* bare Si(001)-2×1 surface, reaction C2H4(g) → C2H4* (addition to dangling bonds; one C atom bonds to each site) at neighbouring atoms of two dimers in one row (bare Ge and bare Ge), 2.36 nm² supercell: HSE06-D3(BJ)//r2SCAN+rVV10 (remark: r2SCAN+rVV10 missed its lab check on barriers; a state with two lone dangling bonds may have a lower, spin-polarized form) activation barrier relative to the adsorbed state 0.32 eV, ΔE‡ measured from the infinitely separated reactants -0.43 eV, reverse barrier height Eb,rev 0.98 eV
* elementary step chain-C6* → CCCCC* + C* on NiSi2(111) (Si termination), chain-C6: a chain of bare carbon atoms: r2SCAN+rVV10//rev-vdW-DF2 (remark: not checked against measurements; the surface itself rearranges) energy of reaction with all species adsorbed separately 1.90 eV
* a free-standing (010) film of 3 cation layers cut from polar orthorhombic (Pca21) ZrO2, polar axis c, bare: r2SCAN+rVV10 (remark: not checked against measurements; it may have no barrier to the lower form; only metastable) in-plane surface stress τ in the direction of the 5.08 Å cell vector (positive in tension) -1.05 N/m, surface stress f⊥ (perpendicular to the 5.08 Å cell edge, positive for tension) -0.50 N/m, magnitude of the shear component of the surface stress along the 5.08 Å axis 0.45 N/m
* C4* (star) → CCC* + C* on Mo(321), star-C4: three bare carbon atoms around a fourth: optB88-vdW//rev-vdW-DF2 (remark: not checked against measurements) energy of reaction with all species adsorbed separately -1.23 eV
* gas-phase reaction MoOF4 + Si(OOH)(OSiH3)3 → Mo(OOSi(OSiH3)3)(OH)F4, second reactant: a molecular model of a hydroperoxide; surface modeled: silica: ωB97X-D3(BJ) (remark: another of the model's groups binds in the highest saddle, which may lie too low) ΔS‡(298 K, 1 bar) relative to separated reactants on the singlet surface -209.4 J/(mol K), vibrational zero-point component of Δ‡H on the singlet PES referenced to the separated reactants -4.4 kJ/mol
* bare Si(100), with buckled dimers (p(2×2)), C atom (bonded to 2 O, and to Si of the surface) of intact adsorbed CO2, coverage 0.85 per nm²: r2SCAN on r2SCAN+rVV10 geometries ground-state Bader charge of C 1.05 e
* rutile (TiO2), interstitial Cr (Cr_i): HSE06 nearest-neighbor Cr-O distance (charge state +6) 1.61 Å, nearest-neighbor Cr-O distance (charge state +4) 1.79 Å, nearest-neighbor Cr-O distance (charge state +3) 1.87 Å, nearest-neighbor Cr-O distance (charge state +1) 1.89 Å, nearest-neighbor Cr-O distance (charge state 0) 1.89 Å
* one Kr atom on free-standing graphene with a six-atom hole (one ring) whose 6 rim atoms are replaced by N: HSE06-D3(BJ) on r2SCAN+rVV10 geometries (remark: r2SCAN+rVV10 missed its lab check on the few such cases measured; partly strain, at r2SCAN+rVV10's lattice constant) energy of the penetration transition state with respect to the free gas 1.10 eV, penetration barrier relative to the physisorption minimum 1.30 eV